Mg2C [Fm-3m]
functional: WC
bulk modulus: 95 GPa
measured: bulk modulus 87 GPa (cubic)

Co11Pd3 [P3m1], Ni substituting for Pd (site 3 of 3), 11.1% Ni
functional: PBEsol
lattice constant a: 2.541 Å
lattice constant c: 28.39 Å
mean distance from the doped site to its 12 nearest neighbours: 2.551 Å
change in volume per atom: -0.980 %

LaIn, film, in (110) orientation,, ca. 14 Å thick, outermost indium exchanged for silver
functional: AM05
density of states within about 0.2 eV of the Fermi level: 0.736 states/eV per atom

CaAu2GaAl, (100) film, about 8 Å thick, with In for the outermost Al
functional: HSE06
density of states within about 0.2 eV of the Fermi level: 0.431 states/eV per atom

RbNbI$_5$Cl [P1]
functional: HSE06
remark: doubtful: it includes the strain energy of another functional's geometry
energy of formation: -1.0 eV per atom

Ba2AuAg3Sn4 [P-4m2], neutral Ag vacancy (5-fold site), 30-atom cell
functional: HSE06
density of states within about 0.4 eV of the Fermi level: 0.427 states/eV per atom

α-PbO2-type GeO$_2$, sodium dopant on a germanium site (Na$_\text{Ge}$), sublattice concentration 1/16
functional: TM
remark: doubtful: it includes the strain energy of another functional's geometry
substitution energy: 6.9 eV

ordered Ga$_{0.75}$Al$_{0.25}$P [P3m1], neutral gallium-on-phosphorus antisite (Ga$_\text{P}$) (site 3 of 8), 48-atom supercell
functional: N12-SX
remark: doubtful: the moment doesn't fit the electron count, so bands are partly filled on this k-mesh
calculated widest gap near the Fermi level: 0.828 eV
calculated gap between filled and empty levels: 0.000 eV
net spin moment of the cell: 0.998 μB
largest spin moment on one atom: 0.206 μB

Pd$_4$Cu$_5$ (100) [I4/mmm], 8.0 Å thick film
functional: EAM (force field)
surface energy: 1.9 J/m²

CuGa2AsSe2 [I-4m2], Cl substituting for Se, 1 in 10
functional: vdW-DF2
remark: doubtful: it includes the strain energy of another functional's geometry
substitution energy: -0.2 eV

Co, film, in (0001) orientation,, ca. 10 Å thick, outermost cobalt exchanged for iridium
functional: HISS
density of states within about 0.2 eV of the Fermi level: 0.251 states/eV per atom
spin polarisation near the Fermi level: -21.12 %
largest spin moment on one atom: 2.089 μB

GeScGaTe$_4$ [I$\bar{4}$]
functional: B3PW91
volume: 36 Å³ per atom

Sc4CuAg3O8 [R-3m]
functional: HSE06
energy of mixing from ScCuO2 and ScAgO2 in the R-3m structure: 11.21 meV/atom

ordered ScTe$_{0.5}$S$_{0.5}$ (11$\bar{2}$0) [R3m], 7.5 Å thick film
functional: r2SCAN
surface energy: 1.0 J/m²

V$_4$N$_3$, film, in (100) orientation,, ca. 8 Å thick, outermost vanadium exchanged for iron
functional: PBEsol
density of states within about 0.2 eV of the Fermi level: 0.752 states/eV per atom
spin polarisation near the Fermi level: -27.15 %
largest spin moment on one atom: 2.258 μB

SrCrF$_4$ [I4/mcm], chlorine dopant on a fluorine site (Cl$_\text{F}$), sublattice concentration 1/16
functional: PBEsol+DMFT
largest lasting moment of a d shell in the paramagnet: 3.927 μB
largest instantaneous moment of a d shell: 3.960 μB